Simulation summary

We ran PBEsol on Ca4AgCuN2 in Amm2 and found that its lowest optical phonon at the zone centre (negative if imaginary) is 72.27 cm⁻¹. We ran HISS+SOC on the (010) surface of CaLaAgTe3 in P21/m (8.7 Å film) and found that its calculated smallest direct gap is 1.825 eV. We ran r2SCAN on antimony replacing zinc (site 2 of 5) in 15R-zinc sulfide in R3m (5% Sb) and found that its calculated widest gap near the Fermi level is 1.282 eV and its calculated gap between filled and empty levels is 0.000 eV. In experiments on undoped ZnS (sphalerite, F-43m), the band gap is 3.6 eV. When Te substituting for S in Cu2CdSiSSe3 in Cm (1 in 4) is calculated with HSE06 (remark: doubtful: it includes the strain energy of another functional's geometry), the substitution energy is 0.86 eV. We ran HSE06 on a neutral Mo-on-Co antisite in Mo6CoPt in P4/mmm (32-atom cell, from the pure elements) (remark: doubtful: it includes the strain energy of another functional's geometry) and found that its formation energy is -2.78 eV. We ran r2SCAN on a (001)-oriented V5Se2S2 surface in C2/m (19.3 Å film) and found that its density of states within about 0.2 eV of the Fermi level is 0.779 states/eV per atom. We ran PET-OMat-S (machine-learned potential) on a neutral molybdenum monovacancy in V2MoSi in P42/mmc (32-atom cell, from the pure elements) and found that its formation energy is 2.31 eV. We ran rVV10 on a sheet of Ta3CSe3 in R-3 (1 layer) and found that its cleavage energy is 0.50 J/m2. When Pb3CdS4 in Pm-3m is calculated with LAK (remark: doubtful: it includes the strain energy of another functional's geometry), the formation energy is -0.73 eV/atom. We ran TASK on a (0001)-oriented Pt3Sn surface in P63/mmc (9.2 Å film) and found that its work function is 4.94 eV. We ran PBEsol+D3 on a neutral Al vacancy (next to 4 P) in Ga2Al2P3As in P3m1 (32-atom cell, from the pure elements) (remark: doubtful: it includes the strain energy of another functional's geometry) and found that its formation energy is 4.82 eV. We ran PET-OMat-S (machine-learned potential) on Ti5Co4Cu in P4/mmm and found that its shear modulus (Hill average) is 47.45 GPa, its Young's modulus (Hill average) is 128.5 GPa, its elastic constant C11 is 193.0 GPa, its elastic constant C12 is 120.5 GPa, its elastic constant C13 is 124.2 GPa and its elastic constant C33 is 192.1 GPa. We ran r2SCAN on Pb6S2SeTe3 in C2/m and found that its lattice constant a is 7.701 Å, its lattice constant b is 13.34 Å and its lattice constant c is 7.691 Å. We ran HSE06 on a (110)-oriented ZrCu2Zn surface in Fm-3m (6.5 Å film) and found that its work function is 4.01 eV. When the (110) surface of rock-salt InAs in Fm-3m (12.0 Å film) is calculated with HSE06, the density of states within about 0.2 eV of the Fermi level is 0.377 states/eV per atom. We ran r2SCAN on a (101) slab of AgAlSe2 (silver aluminum selenide) in P42/m (17.2 Å film) and found that its surface energy is 0.37 J/m2. When a (100)-oriented CoPt2Ni surface in I4/mmm (3.8 Å film) is calculated with PBEsol, the net magnetic moment is 0.95 μB/atom. We ran HSEsol on La3Mn4Sn4 in Immm (remark: not the ground state) and found that its calculated band gap is 0.00 eV. We ran PBEsol on Zr substituting for Ca in BaSrCa2Pt in P2/m (1 in 12) and found that its density of states within about 0.4 eV of the Fermi level is 0.894 states/eV per atom. When Al substituting for Hg (site 8 of 8) in Cd2Hg8S5Se5 in Cm (1 in 16) is calculated with r2SCAN, the lattice constant a is 30.35 Å, the lattice constant b is 4.277 Å, the lattice constant c is 8.555 Å, the mean distance from the doped site to its 4 nearest neighbours is 2.359 Å and the change in volume per atom is -0.493 %. We ran PET-MAD-S 1.6 (machine-learned potential) on a (010)-oriented Ca3YZr2N6 surface in C2/m (10.0 Å film) and found that its surface energy is 2.17 J/m2. We ran HSE06 on KCdSbCl6 in P312 and found that its formation energy is -1.29 eV/atom. We ran r2SCAN on an ultrathin sheet of Zr2TiSe6 and found that its electron affinity is 5.29 eV. When arsenic replacing antimony in Na2AuSb in Cmcm (1 in 8) is calculated with PET-OMat-S (machine-learned potential), the substitution energy is -0.07 eV. When the (100) surface of Na2CrO4 in I-42m (11.0 Å film) is calculated with HSE06, the mean distance to the nearest neighbour is 1.799 Å, the distance between the film's outermost nuclei is 9.811 Å and the shortest distance between two atoms is 1.618 Å. When a (010) slab of Gd2Si2O7 (gadolinium pyrosilicate) in P21/c (16.5 Å film) is calculated with HISS, the ionization energy is 7.91 eV. We ran HISS on the (100) surface of BaAlSiF in P4/nmm (16.8 Å film) and found that its calculated smallest direct gap is 0.274 eV. We ran r2SCAN+D3(BJ) on a neutral In vacancy (site 3 of 6) in a sheet of In6Ga2TeSe7 (32-atom cell) and found that its work function is 5.66 eV. We ran r2SCAN on palladium replacing zinc in ZnV2O6 (zinc metavanadate) in C2 (1 in 4) (remark: doubtful: it includes the strain energy of another functional's geometry) and found that its substitution energy is 2.52 eV. When gold replacing palladium in RhPdGa in I4mm (1 in 9) is calculated with WC, the density of states within about 0.4 eV of the Fermi level is 0.651 states/eV per atom. We ran LDA on As substituting for Ge in Sc4Ru7Ge6 in Im-3m (1 in 12) (remark: doubtful: it includes the strain energy of another functional's geometry) and found that its substitution energy is -0.54 eV. When Sc2AuAg3 in P4mm is calculated with r2SCAN, the lattice constant a is 3.540 Å, the lattice constant c is 8.851 Å, the density is 9.140 g/cm³, the mean distance to the nearest neighbour is 2.873 Å and the mean distance from Au to its 10 nearest neighbours is 2.908 Å.